| Compound | Space group | Case | Functional | Phonon frequency below which 50% of the heat is carried for a grain size of 100 nm [cm^-1] | Phonon frequency below which 90% of the heat is carried for a grain size of 100 nm [cm^-1] |
|---|---|---|---|---|---|
| B3 Ca1 Ga1 O7 | No. 67 | temperature: 300 K | r2SCAN meta-GGA | 159 | 555 |